First-principles data

[HSE06 on r2SCAN geometries] InGaZnO4 in a low-density amorphous state at 5.24 g/cm³, Zn atom (bonded to 4 O; 3.62 Å from the defect) at an O vacancy holding one H (charge +1; as H on metal; the missing O was bonded to 2 In and 1 Zn; nearest metals In at 2.0 Å, In at 2.1 Å, Zn at 2.2 Å, Zn at 3.1 Å and Ga at 3.2 Å) (remark: such values missed their lab check; a learned potential made the glass): ⁶⁷Zn NMR quadrupolar coupling parameter C_Q = 24.8 MHz
[DD-RSH-CAM] 3C-gallium monophosphide, Co_i defect: nearest-neighbour Co–P distance, charge state +2 = 2.39 Å, nearest-neighbour Co–Ga distance, charge state +1 = 2.49 Å
[r2SCAN+rVV10] Si(110) surface with all other sites capped by H, band of the bend of SiH bonded to three Si (4 modes per cell) at the reacting site before the step Si2H6(g) → SiH3* + SiH3* (at two bonded surface atoms (bare Ge and bare Ge)), cell area 1.3 nm²: harmonic vibrational frequency (intensity-weighted average) = 625 cm^-1, harmonic frequency with H replaced by D = 468 cm^-1
[r2SCAN+rVV10] bare W(110), C atom (bonded to 3 H and C) of intact adsorbed EtCOOH, coverage 0.88 per nm²: smallest bonded C–H distance = 1.09 Å, distance from C to its farthest bonded H neighbor = 1.10 Å, bonded C–C distance = 1.52 Å, z coordinate relative to the highest non-hydrogen atom of the slab without adsorbate = 3.5 Å
[rev-vdW-DF2] H2Se adsorbed on bare NiAl(110), coverage 1.08 per nm², intact (remark: the same calculation in r2SCAN+rVV10 missed its lab check; at best metastable, as a reacted form is lower in r2SCAN+rVV10): electronic adsorption energy ΔE_ads, exothermic negative = -0.43 eV
[RPBE-D3(0) on r2SCAN+rVV10 geometries] single Ar atom on free-standing nanoporous graphene (one hexagon of six C atoms removed, 6 pore-edge atoms substituted by N) (remark: r2SCAN+rVV10 missed its lab check on the few such cases measured): physisorption energy (negative if bound) = -0.115 eV
[HSE06+D3(BJ)//r2SCAN+rVV10] Ag_6 on α-Al2O3(0001) with 15.3 μ-OH per nm² (hydroxylated surface), lowest-energy geometry found, no chemical reaction with the support (remark: the same calculation in r2SCAN+rVV10 missed its lab check; the flat form isn't level): −E_form per atom of the adsorbed cluster, relative to isolated adatoms (positive = stable) = 1.18 eV, energy released per atom on forming the adsorbed cluster from free gas-phase atoms (positive if exothermic) = 1.72 eV, splitting energy into 4-atom + 2-atom adsorbed clusters = 1.59 eV
[r2SCAN+rVV10] amorphous C96H54 (a-C:H, [H] = 36 at.%), one N2 molecule, at the TS in the bottleneck ring (21 C) of one supercell, centered 1.34 Å from the nearest atom of the undistorted network, nearest contact 2.03 Å (N–H) (remark: the glass is a bond-switching model; for the intact gas, which may also react with the glass): sum of the net Bader charges of the molecule's atoms = -0.07 e, length of the intramolecular bond (r_intra) = 1.114 Å, greatest distance moved by any atom of the glass = 0.89 Å, glass-network distortion energy ΔE_dist = 0.70 eV
[RPBE//rev-vdW-DF2] loss of one H atom from adsorbed CH2CHCH2 to the Co/Si-terminated CoSi(100) surface, leaving CH2CHCH* and H* (remark: the barrier may be too low, as DFT didn't follow the whole path): activation barrier relative to the adsorbed reactant = 1.33 eV
[LAK + Boltzmann transport with a constant mean free path] Y3ReB7 (Cmcm), r2SCAN structure, axes a < c < b (remark: the same calculation in r2SCAN missed its lab check; the mean Hall coefficient's sign depends on the scattering that is assumed): normal Hall coefficient at 295 K (low field along a, negative for n-type conduction) = -4.98 ×10⁻¹⁰ m³/C, ordinary low-field Hall coefficient RH for B ∥ b at 295 K (negative for electrons) = 6.35 ×10⁻¹⁰ m³/C, 295 K low-field ordinary Hall coefficient (B along c, electrons negative, holes positive) = 7.99 ×10⁻¹⁰ m³/C, orientation-averaged normal Hall coefficient at 295 K (low field, negative for n-type conduction) = 3.12 ×10⁻¹⁰ m³/C
[r2SCAN-D4//PBE0-D3(BJ)] gas-phase reaction Al(CH3CH(CH3)O)I2 → AlHI2 + CH3C(CH3)O (remark: the same calculation in ωB97M-V missed its lab check on main-group barriers; the saddle lies below the separated products): enthalpy of activation at 298 K for a single step = 105.1 kJ mol⁻¹
[DD-RSH-CAM] In4AsP3 (P-43m), Ti_i defect, atomically ordered alloy (remark: this charge state isn't settled): nearest-neighbour Ti–P distance, charge state +3 = 2.46 Å, nearest-neighbour Ti–P distance, charge state +2 = 2.51 Å